With transition-state theory on HSE06-D3(BJ)//r2SCAN+rVV10, we obtain for the reaction O-H* + PCl3 → O-PCl2* + HCl on amorphous SiO2 with a methylated surface, used as a model of SiOCH, having 2.8 Si-CH3 and 1.4 OH per square nanometer (surface cell area 1.45 nm², p = 10 Pa) (remark: r2SCAN+rVV10 missed its lab check on sticking probabilities; one patch of a glass that a learned potential made; the slab may have a lower form) an Ea(from adsorbed state, 250 °C) in the Arrhenius rate law of 1.55 eV, a decadic logarithm of the rate coefficient in s⁻¹ for reaction out of the adsorbed state at 250 °C of -3.3, a log10 of the reverse rate constant in s⁻¹ at 250 °C of -4.6 and a log10 of the fraction of impinging molecules that react at 250 °C of -14.2.
Calculations on an In atom (neighbours O at 2.12, 2.19, 2.19, 2.23, 2.24 and 2.47 Å; nearest metal Zn at 3.09 Å; 4.97 Å from the defect) at an O vacancy (charge +1; the missing O was bonded to 3 In and 1 Zn; nearest metals Zn at 2.0 Å, In at 2.1 Å, In at 2.6 Å, In at 3.1 Å and Zn at 3.6 Å) in amorphous In-Ga-Zn-O (In:Ga:Zn = 4:2:3) with HSE06 on r2SCAN geometries (remark: a learned potential made the glass; it may ionize in a larger cell; this form is never the stable one in HSE06) yield a local s spin magnetization inside the PAW sphere of 0.008 electrons, an α minus β p-electron population in the atom's PAW sphere of 0.004 electrons and an on-site d spin population (PAW sphere) of 0.001 electrons.
With r2SCAN on r2SCAN+rVV10 geometries, we obtain for the reaction Si-O + HF → Si-F + H-O of one molecule with one Si-O bond in Zn2SiO4 glass (lowest-lying among such bonds considered) (remark: barely checked against measurements; a learned potential made the glass; probably about 0.2 eV too low, to judge by coupled cluster on molecules; the search is unsure in glasses with a metal; the molecule may have easier ways to react; a higher saddle may lie on the way) a transition-state energy relative to the gas-phase molecule and pristine glass of -0.42 eV.
With harmonic transition-state theory on r2SCAN+rVV10//rev-vdW-DF2, we obtain for ring-opening reaction of cyclo[CH(O)CHCHCHCH]* to adsorbed CHCHCHCHCHO over Co(0001) (remark: the same calculation in rev-vdW-DF2 missed its lab check on barriers) a 200 °C forward rate constant, log10(k/s⁻¹) of 6.1, a 300 °C forward rate constant, log10(k/s⁻¹) of 7.3, a 400 °C forward rate constant, log10(k/s⁻¹) of 8.2 and a base-10 logarithm of the reverse reaction rate constant in s⁻¹ at 300 °C of 6.5.